With r²SCAN, we obtain for tetragonal Mo7NbTa4 [I4/mmm] a mass density of 12.52 g/cm^3, an average nearest-neighbor distance of 2.768 angstrom, a unit-cell edge length a of 4.530 angstrom, a unit-cell edge length c of 19.25 angstrom, an average distance between Mo and its 8 nearest neighbours of 2.773 angstrom and an average distance between Nb and its 8 nearest neighbours of 2.759 angstrom. With r²SCAN, we obtain for monoclinic MgK2GeSe3S [Cm] a mass density of 3.490 g/cm^3, an average nearest-neighbor distance of 2.587 angstrom, a unit-cell edge length a of 6.608 angstrom, a cell parameter along the b axis of 11.28 angstrom, a unit-cell edge length c of 6.548 angstrom and a lattice parameter β (conventional cell) of 120.1 degrees.